Computed values

crystal, space group, functional, magnetization M [μ_B/atom]
AgMg2InTe4, I-42m, HSE, 0.00